{"compound": "a-Ga-Zn-O (cation ratio Ga:Zn = 2:1)", "system": "O atom (bonded to 3 Ga; 3.85 Å from the defect) at interstitial H (charge -1; as H on metal; nearest metals Ga at 1.6 Å, Ga at 2.0 Å, Ga at 2.5 Å, Ga at 3.1 Å and Zn at 3.4 Å)", "method": "r2SCAN meta-GGA", "remark": "not checked against measurements; a learned potential made the glass; usually not the lowest form at this charge; without the cell's charged background, about 0.2 eV higher per unit of positive charge; with the core hole its sign may differ", "initial-state O 1s binding-energy shift (relative to its element's mean in the defect-free film) [eV]": 0.11, "initial-state O 1s binding-energy shift (relative to the same atom without the defect) [eV]": -0.30}
{"compound": "amorphous In-Ga-Zn oxide (In:Ga:Zn = 3:2:1)", "system": "O atom (bonded to 2 In and 2 Ga; 2.93 Å from the defect) at interstitial H (charge -1; as a hydroxyl; nearest metals Ga at 2.4 Å, In at 2.7 Å, Ga at 2.8 Å, Ga at 3.0 Å and Ga at 3.0 Å)", "method": "r2SCAN meta-GGA", "remark": "not checked against measurements; a learned potential made the glass; metals trap two of the electrons, and in HSE06 such forms are almost never as stable as charge +1; without the cell's charged background, about 0.2 eV higher per unit of positive charge; with the core hole its sign may differ", "initial-state O 1s binding-energy shift (relative to its element's mean in the defect-free film) [eV]": 0.36, "initial-state O 1s binding-energy shift (relative to the same atom without the defect) [eV]": 0.02}
{"compound": "amorphous Ga2O3", "system": "O atom (neighbours Ga at 1.76 Å (which has 4 O), Ga at 1.90 Å (4 O), Ga at 2.05 Å (6 O); 3.6 Å from the defect) at an O vacancy with one H 2.3 Å away (charge -1; as H on metal; the missing O was bonded to 3 Ga; the metals nearest to the vacant site are Ga at 1.0 Å, Ga at 1.7 Å, Ga at 3.0 Å, Ga at 3.5 Å and Ga at 3.6 Å)", "method": "r2SCAN meta-GGA", "remark": "not checked against measurements; a learned potential made the glass; metals trap two of the electrons; includes a lasting rearrangement of the glass; without the cell's charged background, about 0.2 eV higher per unit of positive charge; with the core hole its sign may differ", "initial-state O 1s binding-energy shift (relative to its element's mean in the defect-free film) [eV]": -0.73, "initial-state O 1s binding-energy shift (relative to the same atom without the defect) [eV]": -1.20}
{"compound": "amorphous In-Zn oxide (In:Zn = 1:2)", "system": "O atom (bonded to 1 In and 3 Zn; 3.23 Å from the defect) at an O vacancy with one H 2.6 Å away (charge -1; as H on metal; the missing O was bonded to 2 In and 1 Zn; the metals nearest to the vacant site are Zn at 1.7 Å, In at 1.7 Å, In at 1.9 Å, In at 3.2 Å and Zn at 3.7 Å)", "method": "r2SCAN meta-GGA", "remark": "not checked against measurements; a learned potential made the glass; metals trap two of the electrons, and in HSE06 such forms are almost never as stable as charge +1; without the cell's charged background, about 0.2 eV higher per unit of positive charge; with the core hole its sign may differ", "initial-state O 1s binding-energy shift (relative to its element's mean in the defect-free film) [eV]": 0.20, "initial-state O 1s binding-energy shift (relative to the same atom without the defect) [eV]": -0.07}
{"compound": "a-In-Ga-O (cation ratio In:Ga = 1:1)", "system": "O atom (bonded to 2 In and 1 Ga; 3.70 Å from the defect) at interstitial H (charge -1; as a hydroxyl; nearest metals Ga at 2.6 Å, In at 2.6 Å, In at 2.6 Å, Ga at 3.1 Å and In at 3.2 Å)", "method": "r2SCAN meta-GGA", "remark": "not checked against measurements; a learned potential made the glass; it may ionize in a larger cell; metals trap two of the electrons, and in HSE06 such forms are almost never as stable as charge +1; includes a lasting rearrangement of the glass; without the cell's charged background, about 0.2 eV higher per unit of positive charge; with the core hole its sign may differ", "initial-state O 1s binding-energy shift (relative to its element's mean in the defect-free film) [eV]": -0.12, "initial-state O 1s binding-energy shift (relative to the same atom without the defect) [eV]": 0.09}
{"compound": "amorphous InGaZnO_x (In/Ga/Zn molar ratio 1/4/1)", "system": "O atom (bonded to 2 In and 1 Ga; 2.97 Å from the defect) at interstitial H (charge -1; as H on metal; nearest metals Zn at 1.7 Å, Zn at 1.7 Å, Ga at 2.6 Å, Ga at 3.1 Å and In at 3.3 Å)", "method": "r2SCAN meta-GGA", "remark": "not checked against measurements; a learned potential made the glass; usually not the lowest form at this charge; without the cell's charged background, about 0.2 eV higher per unit of positive charge; with the core hole its sign may differ", "initial-state O 1s binding-energy shift (relative to its element's mean in the defect-free film) [eV]": -0.05, "initial-state O 1s binding-energy shift (relative to the same atom without the defect) [eV]": 0.00}
{"compound": "amorphous InGaZnO_x (In/Ga/Zn molar ratio 1/2/1)", "system": "O atom (bonded to 1 In and 2 Ga; 2.69 Å from the defect) at an O vacancy (charge +2; the missing O was bonded to 1 In, 1 Ga and 2 Zn; nearest metals Ga at 2.5 Å, In at 2.6 Å, Zn at 2.6 Å, Zn at 3.4 Å and Ga at 3.5 Å)", "method": "r2SCAN meta-GGA", "remark": "not checked against measurements; a learned potential made the glass; without the cell's charged background, about 0.2 eV higher per unit of positive charge; with the core hole its sign may differ", "initial-state O 1s binding-energy shift (relative to its element's mean in the defect-free film) [eV]": 0.26, "initial-state O 1s binding-energy shift (relative to the same atom without the defect) [eV]": 0.22}
{"compound": "amorphous InGaZnO4", "system": "O atom (bonded to 1 Ga and 3 Zn; 3.92 Å from the defect) at interstitial H (charge +1; as a hydroxyl; nearest metals Ga at 2.3 Å, In at 2.5 Å, Zn at 2.5 Å, In at 2.8 Å and In at 3.4 Å)", "method": "r2SCAN meta-GGA", "remark": "not checked against measurements; a learned potential made the glass; includes a lasting rearrangement of the glass; without the cell's charged background, about 0.2 eV higher per unit of positive charge; with the core hole its sign may differ", "initial-state O 1s binding-energy shift (relative to its element's mean in the defect-free film) [eV]": 0.02, "initial-state O 1s binding-energy shift (relative to the same atom without the defect) [eV]": 0.07}
{"compound": "a-Ga-Zn-O (cation ratio Ga:Zn = 5:1)", "system": "O atom (bonded to 3 Ga; 2.71 Å from the defect) at an O vacancy holding two H (charge 0; as two H on metals; the missing O was bonded to 3 Ga; nearest metals Ga at 1.7 Å, Ga at 1.9 Å, Ga at 2.0 Å, Ga at 3.2 Å and Zn at 3.2 Å)", "method": "r2SCAN meta-GGA", "remark": "not checked against measurements; a learned potential made the glass; includes a lasting rearrangement of the glass; with the core hole its sign may differ", "initial-state O 1s binding-energy shift (relative to its element's mean in the defect-free film) [eV]": 0.62, "initial-state O 1s binding-energy shift (relative to the same atom without the defect) [eV]": -0.12}
{"compound": "amorphous InGaZnO_x (In/Ga/Zn molar ratio 1/1/2)", "system": "O atom (bonded to 1 Ga and 2 Zn; 3.06 Å from the defect) at an O vacancy holding one H (charge +1; as H on metal; the missing O was bonded to 1 Ga and 3 Zn; nearest metals Zn at 1.8 Å, Zn at 1.8 Å, Zn at 2.2 Å, Ga at 2.7 Å and Zn at 3.3 Å)", "method": "r2SCAN meta-GGA", "remark": "not checked against measurements; a learned potential made the glass; without the cell's charged background, about 0.2 eV higher per unit of positive charge; with the core hole its sign may differ", "initial-state O 1s binding-energy shift (relative to its element's mean in the defect-free film) [eV]": -0.19, "initial-state O 1s binding-energy shift (relative to the same atom without the defect) [eV]": 0.27}
{"compound": "amorphous InGaZnO_x (In/Ga/Zn molar ratio 2/1/3)", "system": "O atom (neighbours Zn at 1.94 Å (which has 4 O), Zn at 2.00 Å (4 O), In at 2.14 Å (5 O), Zn at 2.18 Å (4 O); 2.32 Å from the defect) at an O vacancy holding two H (charge 0; as two H on metals; the missing O was bonded to 3 In and 1 Zn; nearest metals In at 2.0 Å, Zn at 2.3 Å, In at 2.5 Å, In at 2.5 Å and Zn at 2.6 Å)", "method": "r2SCAN meta-GGA", "remark": "not checked against measurements; a learned potential made the glass; with the core hole its sign may differ", "initial-state O 1s binding-energy shift (relative to its element's mean in the defect-free film) [eV]": -0.24, "initial-state O 1s binding-energy shift (relative to the same atom without the defect) [eV]": 0.51}
{"compound": "amorphous InGaZnO_x (In/Ga/Zn molar ratio 2/1/2)", "system": "O atom (bonded to 3 In and 1 Ga; 3.67 Å from the defect) at an O vacancy with one H 2.1 Å away (charge -1; as H on metal; the missing O was bonded to 3 In and 1 Zn; the metals nearest to the vacant site are Zn at 1.7 Å, In at 1.7 Å, In at 2.1 Å, In at 2.6 Å and Zn at 3.6 Å)", "method": "r2SCAN meta-GGA", "remark": "not checked against measurements; a learned potential made the glass; it may ionize in a larger cell; metals trap two of the electrons, and in HSE06 such forms are almost never as stable as charge +1; without the cell's charged background, about 0.2 eV higher per unit of positive charge; with the core hole its sign may differ", "initial-state O 1s binding-energy shift (relative to its element's mean in the defect-free film) [eV]": 0.56, "initial-state O 1s binding-energy shift (relative to the same atom without the defect) [eV]": -0.17}
{"compound": "amorphous Ga-Zn oxide (Ga:Zn = 1:5)", "system": "O atom (bonded to 1 Ga and 2 Zn; 2.64 Å from the defect) at interstitial H (charge -1; as a hydroxyl; nearest metals Zn at 2.3 Å, Zn at 2.5 Å, Zn at 2.8 Å, Zn at 3.0 Å and Zn at 3.4 Å)", "method": "r2SCAN meta-GGA", "remark": "not checked against measurements; a learned potential made the glass; metals trap two of the electrons, and in HSE06 such forms are almost never as stable as charge +1; includes a lasting rearrangement of the glass; without the cell's charged background, about 0.2 eV higher per unit of positive charge; with the core hole its sign may differ", "initial-state O 1s binding-energy shift (relative to its element's mean in the defect-free film) [eV]": -0.42, "initial-state O 1s binding-energy shift (relative to the same atom without the defect) [eV]": -0.20}
{"compound": "a-In-Zn-O (cation ratio In:Zn = 5:1)", "system": "O atom (bonded to 4 In; 3.35 Å from the defect) at interstitial H (charge -1; as a hydroxyl; nearest metals Zn at 2.5 Å, In at 2.6 Å, In at 2.9 Å, In at 2.9 Å and In at 3.0 Å)", "method": "r2SCAN meta-GGA", "remark": "not checked against measurements; a learned potential made the glass; it may ionize in a larger cell; metals trap two of the electrons, and in HSE06 such forms are almost never as stable as charge +1; without the cell's charged background, about 0.2 eV higher per unit of positive charge; with the core hole its sign may differ", "initial-state O 1s binding-energy shift (relative to its element's mean in the defect-free film) [eV]": 0.51, "initial-state O 1s binding-energy shift (relative to the same atom without the defect) [eV]": -0.26}
{"compound": "amorphous InGaZnO_x (In/Ga/Zn molar ratio 2/3/1)", "system": "O atom (bonded to 2 Ga and 1 Zn; to 3 Ga without the defect; 2.80 Å from the defect) at an O vacancy (charge 0; the missing O was bonded to 1 In, 1 Ga and 1 Zn; nearest metals In at 1.8 Å, Ga at 2.0 Å, Zn at 2.2 Å, In at 3.3 Å and In at 3.5 Å)", "method": "r2SCAN meta-GGA", "remark": "not checked against measurements; a learned potential made the glass; includes a lasting rearrangement of the glass; with the core hole its sign may differ", "initial-state O 1s binding-energy shift (relative to its element's mean in the defect-free film) [eV]": 0.28, "initial-state O 1s binding-energy shift (relative to the same atom without the defect) [eV]": -0.39}
{"compound": "a-In-Zn-O (cation ratio In:Zn = 2:1)", "system": "O atom (bonded to 3 In and 1 Zn; 3.50 Å from the defect) at an O vacancy holding two H (charge +2; as one H on metal and a hydroxyl; the missing O was bonded to 1 In and 2 Zn; nearest metals Zn at 1.7 Å, In at 2.1 Å, Zn at 2.5 Å, In at 3.4 Å and In at 3.5 Å)", "method": "r2SCAN meta-GGA", "remark": "not checked against measurements; a learned potential made the glass; without the cell's charged background, about 0.2 eV higher per unit of positive charge; with the core hole its sign may differ", "initial-state O 1s binding-energy shift (relative to its element's mean in the defect-free film) [eV]": 0.18, "initial-state O 1s binding-energy shift (relative to the same atom without the defect) [eV]": 0.45}